Calculated properties

| Formula | Space group | Case | Method | Result |
|---|---|---|---|---|
| Sr₂Cd₂As₃ | No. 12 | lattice fixed to that of Sr₂Zn₂As₃ | DFT (r2SCAN) | theoretical smallest direct gap 0.605 eV |
| Bi2LaGaO6 | R3 | on the lattice of Bi2LaAlO6 | DD-RSH-CAM | theoretical smallest direct gap 4.672 eV; median photon energy of the optical transitions 8.212 eV |
| C₁₀H₂₄P₂O₄ | No. 12 | - | HSE06+D3(BJ) | theoretical smallest direct gap 5.051 eV |
| CTe2 | Cmce | - | HSE06+D3 | theoretical smallest direct gap 1.707 eV |